Calculated properties

According to r²SCAN on r²SCAN+rVV10 geometries, a Cl atom (in Cl2Si; bonded to Si) of reacted SiHCl3 (split into Cl2Si (on O and Ru), H (on Ru) and Cl (on Ru)) on Ru(0001), with a quarter layer of O in hcp hollows (2×2) (coverage 0.99 per nm²) (remark: other products may be lower) has a net Bader charge of the chlorine atom in the ground state of -0.73 e, a Bader charge of Cl with the core hole (hole charge included) of -0.04 e and a number of electrons gained by the adsorbate on core-hole formation from Bader analysis, which overestimates the charge transfer of 0.71.